TaMnTe2, neutral Mn vacancy in a sheet, 32-atom cell / PBEsol / density of states within about 0.4 eV of the Fermi energy: 0.634 states/eV per atom / DOS spin polarization near EF: -1.02 % / total spin magnetic moment of the cell: 3.629 Bohr magnetons / highest spin magnetic moment among all atomic sites: 2.086 Bohr magnetons